Calculated properties

We ran BLYP on MgZn5S4Se2 [P3m1] (at 1 GPa) and found that its hole effective mass (harmonic mean over directions) is 0.426 m₀.

We ran AM05 on Mg2Pb2Zn3S7 [Cm, no. 8] and found that its hole effective mass (harmonic mean over directions) is 1.346 m₀.

We ran AM05 on BaCaCdP2 [Cmc21, no. 36] and found that its hole effective mass (harmonic mean over directions) is 0.303 m₀.

When C11H17NS3 [P1, no. 1] is calculated with HISS (remark: doubtful), the hole effective mass (harmonic mean over directions) is 4.168 m₀.

When GaS [R-3m] (+2% biaxial strain in the (10-10) plane, other dimensions held) is calculated with rev-vdW-DF2, the hole effective mass (harmonic mean over directions) is 0.419 m₀, the total energy per atom referenced to zero strain is 3.532 meV per atom and the average in-plane normal stress (+ tensile, − compressive) is 1.447 GPa.

When S [P21/c, no. 14] (P = 2 GPa) is calculated with rev-vdW-DF2 (remark: doubtful), the hole effective mass (harmonic mean over directions) is 1.248 m₀.

We ran mTASK on Pb5SSe4 [I4/m] and found that its hole effective mass (harmonic mean over directions) is 0.143 m₀.

We ran optB88-vdW on Bi2YS4Cl [C2/m, no. 12] and found that its hole effective mass (harmonic mean over directions) is 0.843 m₀.

We ran DFT-r2SCAN on SrPb2SnTe4 [P4/mmm, no. 123] ([110]–[001] shear strain: +1.5%) and found that its hole effective mass (harmonic mean over directions) is 0.174 m₀, its total energy per atom referenced to zero strain is 0.319 meV per atom and its shear stress τ is 0.197 GPa.

When LiCd2GaS4 [I-4] (+4.5% biaxial strain in the (001) plane, other dimensions held) is calculated with DFT-PBEsol, the hole effective mass (harmonic mean over directions) is 0.503 m₀, the total energy per atom referenced to zero strain is 28.98 meV per atom and the average in-plane normal stress (+ tensile, − compressive) is 4.388 GPa.

We ran DFT (LDA) on AlBNP [C2/m] (at 10 GPa) and found that its hole effective mass (harmonic mean over directions) is 0.495 m₀.

When Mg7MnO8 [P4/mmm] is calculated with DFT-r2SCAN (remark: doubtful), the hole effective mass (harmonic mean over directions) is 0.768 m₀.

When CSe2 [Pbcn, no. 60] (P = 6 GPa) is calculated with HSE06+D3(BJ) (remark: doubtful), the hole effective mass (harmonic mean over directions) is 0.332 m₀.

When C10H10F6IN2P [C2/m, no. 12] is calculated with DFT (LDA), the hole effective mass (harmonic mean over directions) is 1.645 m₀.

We ran HLE16 on BaAl2TiO6 [R-3, no. 148] (remark: doubtful) and found that its hole effective mass (harmonic mean over directions) is 2.722 m₀.

We ran MS1 on Al6MoO12 [R-3, no. 148] (remark: doubtful) and found that its hole effective mass (harmonic mean over directions) is 1.018 m₀.

When Al8PAs3Sb4 [C2, no. 5] is calculated with DFT-r2SCAN, the hole effective mass (harmonic mean over directions) is 0.280 m₀.

We ran DFT-r2SCAN on GaAl4PAs4 [R3m, no. 160] (in the InAl4PAs4 lattice) and found that its hole effective mass (harmonic mean over directions) is 0.241 m₀.

We ran r2SCAN+D3(BJ)-ATM on Ba2Si3O8 [P21] (+1.5% biaxial strain in the (001) plane, other dimensions held) (remark: doubtful) and found that its hole effective mass (harmonic mean over directions) is 5.481 m₀.

We ran DFT-PBEsol on Sr4MgZnSb4 [Cm, no. 8] (+1.5% (001) biaxial strain) and found that its hole effective mass (harmonic mean over directions) is 0.365 m₀, its total energy per atom referenced to zero strain is 2.679 meV per atom and its average in-plane normal stress (+ tensile, − compressive) is 0.893 GPa.

When ordered Ba0.5Sr0.5Cl2 [P4/mmm, no. 123] (+1.6% (110) biaxial strain) is calculated with DFT-PBEsol, the hole effective mass (harmonic mean over directions) is 1.059 m₀, the total energy per atom referenced to zero strain is 3.190 meV per atom and the average in-plane normal stress (+ tensile, − compressive) is 1.095 GPa.

We ran DFT (LDA) on Na2TaBiO6 [R3, no. 146] and found that its hole effective mass (harmonic mean over directions) is 4.118 m₀.

We ran DFT (LDA) on AgHf2N3 [P-3m1, no. 164] (in the NaHf2N3 lattice) and found that its hole effective mass (harmonic mean over directions) is 0.875 m₀.

When BSb [P42/mnm, no. 136] ([110]–[001] shear strain: +3.6%) is calculated with DFT-r2SCAN, the hole effective mass (harmonic mean over directions) is 0.266 m₀, the total energy per atom referenced to zero strain is 5.830 meV per atom and the shear stress τ is 2.706 GPa.